DFT results

A (10-17) slab of ordered Hf0.5Zr0.5N [R-3m] was studied in r²SCAN+rVV10, where its specific surface energy equals 2.4 J m-2. SnGeS3 [P2_1/c] was studied in r2SCAN meta-GGA, where its r2SCAN-calculated ε_inf equals 7.18. Within r²SCAN+rVV10, Mg3MoN4 [Pmn2_1] is found to have a cell volume per atom of 13 Å³/atom. Within HSE06 hybrid DFT, Mg3ZnSe4 [Pmn21] is found to have a calculated E_g (direct) of 3.39 eV. Sb3Se2 [R-3m] was studied in r²SCAN+rVV10, where its calculated density equals 6.27 g/cm³, its formation energy ΔE_cp relative to the most competing phases equals 68 meV/atom, its atomisation energy per atom equals 2.88 eV atom⁻¹ and its DOS at E_F equals 0.58 per eV per atom. Within r²SCAN+rVV10, the (01-1) surface of VSi7As8S8 [P1] is found to have a specific surface energy of 0.1 J m-2. Within r2SCAN meta-GGA, the (11-1) surface of Zn16HfTi7O32 [C2/m] is found to have a specific surface energy of 1.2 J m-2. A (111) slab of Zr6PtGa [Pm-3] was studied in RPBE, where its H adsorption energy (RPBE) equals -1.05 eV.